DFT results

orthorhombic Mg$_{5}$TiRh$_{6}$ (Cmmm, No. 65) was studied in r2SCAN, where its states at the Fermi level equals 0.41 per eV per atom.
Within r2SCAN, hexagonal Pt$_{2}$BiTe (P-6m2, No. 187) is found to have a states at the Fermi level of 0.57 per eV per atom.
Within r2SCAN, orthorhombic Sc$_{3}$Co (Pnma, No. 62) is found to have a states at the Fermi level of 1.07 per eV per atom.
rhombohedral Sc$_{5}$N$_{4}$ (R-3m, No. 166) was studied in r2SCAN, where its states at the Fermi level equals 0.28 per eV per atom.
Within r2SCAN+rVV10, monoclinic La$_{4}$As$_{2}$PTe (P2/m, No. 10) is found to have a states at the Fermi level of 0.27 per eV per atom.
Within r2SCAN, TaVPt14 (P4/mmm) is found to have a states at the Fermi level of 0.94 per eV per atom.
Within r2SCAN, orthorhombic Sr$_{2}$AuUS$_{5}$ (Cmc2$_{1}$, No. 36) is found to have a states at the Fermi level of 0.33 per eV per atom.
Within r2SCAN, Mg3MnAu12 (P4/mmm) is found to have a states at the Fermi level of 0.28 per eV per atom.
PtAg2Au6 (C2/m) was studied in r2SCAN, where its states at the Fermi level equals 0.29 per eV per atom.
orthorhombic La$_{2}$Ni$_{3}$Al$_{5}$ (Cmc2$_{1}$, No. 36) was studied in r2SCAN, where its states at the Fermi level equals 0.65 per eV per atom.
Within r2SCAN, orthorhombic La$_{3}$InAl (Cmcm, No. 63) is found to have a states at the Fermi level of 0.57 per eV per atom.
orthorhombic Pd$_{2}$IrSe$_{2}$ (Ibam, No. 72) was studied in r2SCAN, where its states at the Fermi level equals 0.35 per eV per atom.